[SOGGA11] VGeO4 (Pmmm) (remark: doubtful: it includes the strain energy of another functional's geometry): ΔE relative to the I41md configuration = -23.65 meV/atom
[PBEsol] ZrSnO4 (P-42_1m): ΔE relative to the I41md configuration = 0.008 meV/atom
[r2SCAN-L] IrAlO4 (Pmmm), Pmmm chemical order, 50% hetero-pairs (remark: doubtful: it includes the strain energy of another functional's geometry): ΔE relative to the I41md configuration = 62.06 meV/atom
[BEEF-vdW] TiIrO4 (P-421m) (remark: doubtful: it includes the strain energy of another functional's geometry): ΔE relative to the I41md configuration = -8.972 meV/atom
[MACE-MPA-0 (machine-learned potential)] TiVO4 (Cmmm): ΔE relative to the I41md configuration = 3.498 meV/atom